DFT results

## delafossite CuYO2 (R-3m, No. 166), Cu-site Mn, 1 in every 7 substituted
WC results
remark: doubtful: it includes the strain energy of another functional's geometry
energy of substitution: -0.1 eV

## Pt2Sc3Mg (Pmc21, No. 26), Sc-site Zr (site 1 of 3), 1 in every 12 substituted
r2SCAN+SOC results
energy of substitution: 0.4 eV

## Nb10Ga6C (P-31m), Sn substituting for Ga, 1 in 12
SG4 results
remark: doubtful: it includes the strain energy of another functional's geometry
energy of substitution: 0.4 eV

## 1T-TiS2 (P-3m1), Ge substituting for Ti, 1 in 9
r2SCAN+D3(BJ)-ATM+SOC results
energy of substitution: 4.3 eV

## MgSeO4 (Pnma, No. 62), O-site P (site 3 of 3), 1 in every 32 substituted
HSE06 results
energy of substitution: 5.0 eV

## FeSi2 (P4/mmm, No. 123), Fe-site Be, 1 in every 8 substituted
PBEsol results
energy of substitution: 2.2 eV

## palmierite-type Nb2Ba3O8 (R-3m, No. 166), O-site Ge (2-fold site), 1 in every 32 substituted
r2SCAN results
energy of substitution: 7.6 eV

## Sn2Ti2TaSe10 (P3m1, No. 156), Se-site P (site 9 of 10), 1 in every 30 substituted
HSE06+D3(BJ) results
energy of substitution: 1.8 eV

## Ti5Ge2Si (Fmmm, No. 69), Si-site In, 1 in every 4 substituted
HSE06 results
energy of substitution: 1.7 eV

## GaCr4Nb (F-43m, No. 216), Ga-site Sn, 1 in every 4 substituted
HSE06 results
energy of substitution: 0.3 eV

## ZrVRh6 (P4/mmm), Mo substituting for V, 1 in 4
r2SCAN results
energy of substitution: 0.5 eV

## monoclinic TaBiBa2O6, Ba-site Cs, 1 in every 6 substituted
PET-OMAD-S (machine-learned potential) results
energy of substitution: 3.0 eV

## rutile GeO2, Ge-site Nb, 1 in every 16 substituted
LDA results
remark: doubtful: it includes the strain energy of another functional's geometry
energy of substitution: -1.4 eV

## NiZrB4 (Cmmm, No. 65), Ni-site Co, 1 in every 4 substituted
PBEsol results
energy of substitution: -0.5 eV

## Bi2Sr2O5 (P21/m, No. 11), Bi-site Mg (site 1 of 2), 1 in every 8 substituted
r2SCAN results
energy of substitution: -0.3 eV

## Nb2VCN2 (Pm), P substituting for C (site 1 of 2), 1 in 4
SOGGA11 results
remark: doubtful: it includes the strain energy of another functional's geometry
energy of substitution: 0.8 eV

## AgLiCl2 (I-42d, No. 122), Cl-site S, 1 in every 16 substituted
PBEsol results
energy of substitution: 2.1 eV

## Pb6Sn2S7Se (Pmmm), In substituting for Sn, 1 in 4
N12 results
energy of substitution: 0.4 eV

## Mn3Sn2Se2 (R-3m), Sb substituting for Sn (12-fold site), 1 in 8
PBEsol results
energy of substitution: 0.3 eV

## AlIn2BP4 (Amm2, No. 38), Al-site Ga, 1 in every 4 substituted
WC results
remark: doubtful: it includes the strain energy of another functional's geometry
energy of substitution: 0.5 eV

## Pd2Ca5Ge (Fmmm, No. 69), Pd-site Ni, 1 in every 8 substituted
r2SCAN results
energy of substitution: 1.5 eV

## TiSi2C3 (Imm2, No. 44), Si-site Al, 1 in every 10 substituted
MS0 results
energy of substitution: 1.5 eV

## Ag3AsO4 (R3c, No. 161), O-site S (1-fold site), 1 in every 16 substituted
PBEsol+D3 results
remark: doubtful: it includes the strain energy of another functional's geometry
energy of substitution: 0.8 eV

## SrWO4 (C2/c), Co substituting for W, 1 in 4
r2SCAN+rVV10 results
energy of substitution: 8.9 eV

## Zn2Cd2Be3Se7 (Cm, No. 8), Se-site Te (site 2 of 7), 1 in every 21 substituted
r2SCAN+SOC results
remark: doubtful: it includes the strain energy of another functional's geometry
energy of substitution: 0.6 eV

## InPd2F8 (C2/m, No. 12), F-site Cl (site 3 of 3), 1 in every 24 substituted
SevenNet-l3i5 (machine-learned potential) results
energy of substitution: 1.5 eV

## Ga3InP4 (Amm2, No. 38), In-site Zn, 1 in every 4 substituted
PET-OMat-S (machine-learned potential) results
energy of substitution: 0.0 eV

## Al2IrLa (R3m, No. 160), Ir-site Co, 1 in every 16 substituted
r2SCAN results
energy of substitution: 1.9 eV

## tetragonal TiZn2O4, Ti-site Ta, 1 in every 4 substituted
LDA results
remark: doubtful: it includes the strain energy of another functional's geometry
energy of substitution: 1.5 eV

## Ga4As3Bi (C2), Te substituting for As (site 1 of 2), 1 in 18
r2SCAN results
remark: doubtful
energy of substitution: 0.5 eV

## Hf5Si3 (P-31m, No. 162), Hf-site Ba (15-fold site), 1 in every 30 substituted
SevenNet-0 (machine-learned potential) results
energy of substitution: 3.3 eV

## V2WTaS8 (Pmm2, No. 25), vanadium-site Al (site 1 of 2), 1 in every 4 substituted
r2SCAN+rVV10 results
remark: doubtful
energy of substitution: 2.2 eV